According to B2GP-PLYP-D3(BJ)//ωB97X-D3(BJ), the gas-phase dissociative ionization e⁻ + FeMe → Fe + CH3⁺ + 2 e⁻ (remark: not checked against measurements; spin-contaminated) has an E$_{th}$ (thermochemical, 0 K) of 11.23 eV.